Simulation summary

HfMoSn<sub>2</sub>Se<sub>8</sub> (C2/m), two-dimensional (2D) nanosheet, 1L; r2SCAN+rVV10 (remark: not the ground state); magnetization M: 0.17 Bohr magnetons per atom
ordered ZrSe<sub>0.5</sub>Te<sub>1.5</sub>, hafnium substituting for zirconium (Hf<sub>Zr</sub>) (next to 6 Te) in a sheet, 1 in every 12 substituted; OFR2; work function φ: 4.89 eV